Calculated properties

Crystal; Symmetry; Method; Volume [Å³ per atom]
tetragonal NpIr2Ge2; I4/mmm, No. 139; r2SCAN; 18.1